DFT results

LDA predicts that a (100)-oriented slab of germanium telluride (GeTe) (thickness ≈ 12 Å, Cd substituted for the outermost Ge) has a ⟨dNN⟩ of 2.854 Å, a z_max − z_min of the atomic positions of 9.166 Å and a nearest-neighbour distance from a substitution site to the rest of the slab of 2.846 Å.
PBEsol gives an InCo(110) slab [Pm3̄m, No. 221] (13.0-Å-thick slab) a ⟨dNN⟩ of 2.625 Å, a slab thickness between the outermost nuclei of 11.27 Å and a minimum atomic pair distance r_min of 2.548 Å.
LDA predicts that an ordered Ga₀.₅Al₀.₅N(112̄0) slab [P3m1, No. 156] (7.8-Å-thick slab) has a ⟨dNN⟩ of 1.850 Å, a slab thickness between the outermost nuclei of 6.358 Å and a minimum atomic pair distance r_min of 1.770 Å.
PBE gives a B2 ScRu(110) slab [Pm3̄m, No. 221] (4.5-Å-thick slab) a ⟨dNN⟩ of 2.644 Å, a slab thickness between the outermost nuclei of 2.289 Å and a minimum atomic pair distance r_min of 2.644 Å.